beta-silicon nitride, Hf–P complex (Hf_Si–P_Si), charge -1, atom: P with 3 N at 1.62 to 1.71 Å and 2 Si at 2.47 Å, part of the defect / r2SCAN / ground-state partial charge on phosphorus from Bader analysis: 2.11 e
zinc-blende Si0.5Ge0.5 [F-43m, No. 216], B–P complex (B_Ge–P_Ge), an ordered alloy, charge 0, Cs symmetry, local vibrational mode: the 3rd highest of 10 / r2SCAN / ¹¹B→¹⁰B isotope shift of the harmonic frequency for the defect's B atom: 22.4 cm-1 / isotopic shift Δν in the harmonic approximation (³⁰Si relative to ²⁸Si at a site 2.12 Å from the B of the defect): -2.0 cm-1
low-cristobalite SiO2(101) (single-silanol coverage: 4.9 nm⁻²), band of the bend of OH bonded to Si (one mode per cell) at the reacting site after the step O-HfCl3* + MeOH → O-HfCl2(OMe)* + HCl (earlier: HfCl4 binds at O-H and loses Cl as HCl), lateral cell size 1.6 nm² / rev-vdW-DF2 (remark: not checked against measurements; the product may have lower forms) / surface-normal component of the infrared intensity per cell: 18 km/mol
unpassivated (10-10) face of wurtzite ZnO, ordered monolayer of the carboxylic acid C7H6O2 (R-COOH → RCOO* + H*, R = phenyl, H* on a surface anion), packing density 2.98 molecules/nm², 1 per supercell / rev-vdW-DF2 (remark: this kind of calculation missed its lab check; such tilts were far too large) / polar angle of the tail axis measured from the substrate normal: 55 deg
gas-phase abstraction Ti(CH3CH(CH3)O)4 + OH → Ti(CH3CH(CH3)O)3(CH3C(CH3)O) + H2O / collision theory for hard spheres 5 Å across (remark: not checked against measurements; no saddle was found, and the real rate may be far lower) / log10 of an upper limit on the rate constant (cm³ molecule⁻¹ s⁻¹) at 100 °C in the high-pressure limit: -9.3 / log10 of an upper limit on the rate constant (cm³ molecule⁻¹ s⁻¹) at 200 °C in the high-pressure limit: -9.2 / log10 of an upper limit on the rate constant (cm³ molecule⁻¹ s⁻¹) at 300 °C in the high-pressure limit: -9.2 / log10 of an upper limit on the rate constant (cm³ molecule⁻¹ s⁻¹) at 400 °C in the high-pressure limit: -9.1
amorphous In-Ga-Zn oxide (In:Ga:Zn = 4:1:1), O atom (neighbours In at 2.08 Å (which has 6 O), In at 2.08 Å (6 O), In at 2.13 Å (5 O)), defect-free, quenched sample 5, 1 eV broadening, energy scale calibrated to ZnO's measured peak / r2SCAN with half a core hole (remark: such values missed their lab check; a learned potential made the glass) / O K-edge absorption onset at a cross section of 0.25 Mb: 531.40 eV / normalized first moment of the O K-edge XAS spectrum over 528–548 eV: 538.09 eV / energy position of peak 1 of 2 in the O K-edge X-ray absorption near-edge structure: 533.3 eV / E_peak (O K-edge XAS, 2nd of 2 peaks): 538.6 eV
nickel disilicide (NiSi2) [Fm-3m, No. 225], H in an interstitial position (H_i), a further low-energy position, H adjacent to 1 Ni and 2 Si, 1.39 Å off the closest undisplaced Si site / r2SCAN (remark: not checked against measurements) / ΔE without ZPE vs. the lowest-energy r2SCAN site (H next to 8 Si and 6 Ni): 0.14 eV
heavily doped InSb (F-43m) with 6.25% substitution of In by Si ([Si] = 9.0×10²⁰ cm⁻³), neutral dopants in a periodic supercell, lattice constants fixed at the undoped r2SCAN+rVV10 values, without SOC / TASK on r2SCAN geometries (remark: not checked against measurements) / doping-induced valence band edge shift (aligned at the host cores): -0.099 eV / Bloch spectral weight of the VB edge: 96 % / Si-projected weight of the valence-band edge: 0.5 % / ΔE_C on doping (host-core aligned): -0.270 eV / conduction-band-edge spectral weight after doping: 93 % / Si contribution to the conduction band minimum: 4.6 %